Computed values

RPBE on r²SCAN geometries gives Ta dissolved in orthorhombic SiTi in Pnma, #62 (element-rich limits at μi = μi(pure element) or where a vacancy formation energy reaches zero, other compounds neglected) (remark: not checked against measurements) an equilibrium activation energy for diffusion by the interstitial mechanism, relative to its most stable site (Ti-rich limit) of 6.45 eV and an equilibrium activation energy for diffusion by the interstitial mechanism, relative to its most stable site (Si-rich limit) of 7.93 eV.

optB86b-vdW on r²SCAN geometries gives dissolved Rh in NbN in P-6m2 (rich limits set by the pure elements or spontaneous vacancies, ignoring other compounds) (remark: not checked against measurements) an equilibrium activation energy for diffusion by the interstitial mechanism, relative to its most stable site (Nb-rich limit) of 8.31 eV and an equilibrium activation energy for diffusion by the interstitial mechanism, relative to its most stable site (N-rich limit) of 10.98 eV.

PBEsol on r²SCAN geometries predicts that Os dissolved in cubic CoSi2 in Fm-3m, #225 (element-rich limits at μi = μi(pure element) or where a vacancy formation energy reaches zero, other compounds neglected) (remark: not checked against measurements) has an equilibrium activation energy for diffusion by the interstitial mechanism, relative to its most stable site (Co-rich limit) of 2.75 eV and an equilibrium activation energy for diffusion by the interstitial mechanism, relative to its most stable site (Si-rich limit) of 3.22 eV.

RPBE on r²SCAN geometries predicts that Ta dissolved in cubic Mo3Si in Pm-3n, #223 (element-rich limits at μi = μi(pure element) or where a vacancy formation energy reaches zero, other compounds neglected) (remark: not checked against measurements) has an equilibrium activation energy for diffusion by the interstitial mechanism, relative to its most stable site (Mo-rich limit) of 8.90 eV and an equilibrium activation energy for diffusion by the interstitial mechanism, relative to its most stable site (Si-rich limit) of 9.31 eV.